formula & system & method & remark & result \\
\hline
orthorhombic Pca2₁ ZrO$_2$ & (101) film, +1% biaxial strain, homogeneous switching with exchange of the polar and spacer layers & DFT (r2SCAN) & not checked against measurements; another path to the same state is lower & switching barrier 65.2 meV per formula unit \\
polar orthorhombic HfO$_2$ (space group 29) with cation-site Lu at 6.25% and compensating O vacancies on 1.56% of the O sublattice & film orientation (111), biaxial strain -2%, one Hf$_{30}$Lu$_2$O$_{63}$ SQS, switching path: uniform, via tetragonal & r²SCAN+rVV10 & not checked against measurements & switching barrier 54.6 meV per formula unit; energy of the reversed state relative to the start, with the dopants left in place 12.4 meV per formula unit; spontaneous polarization (half the charge switched along c) 53.0 μC/cm²; spontaneous polarization (normal to the film) 31.5 μC/cm² \\